Computed values

We ran DFT (LDA) on Ag₄BaMg₂ [I4/mmm] (remark: doubtful) and found that its mean density of states in a window of roughly ±0.2 eV centred on EF is 0.311 states/eV per atom.